Task: estimate the rev-vdW-DF2 result for the reaction Pt(CH2)(CH3)(cod)* → Pt(CH3)(cod)* + CH2* on Pt(111) (cod: 1,5-cyclooctadiene).
Answer: d_TS(Pt-C), breaking bond 2.51 Å, imaginary frequency of the transition state (magnitude, rigid slab) 247 cm^-1, net atomic Bader charges summed over the adsorbate in the transition state 0.36 e and ZPE correction to the forward barrier -0.01 eV

Task: estimate the rev-vdW-DF2 result for the reaction Pt(CH3)3(Cp)* → Pt(CH3)2(Cp)* + CH3* on Si-terminated PtSi(011) (axes b < a < c) precovered with 5.7 I per nm² (A = 1.58 nm²) (remark: the surface itself rearranges).
Answer: d_TS(Pt-C), breaking bond 2.33 Å, imaginary frequency of the transition state (magnitude, rigid slab) 314 cm^-1, net atomic Bader charges summed over the adsorbate in the transition state 0.10 e and ZPE correction to the forward barrier -0.03 eV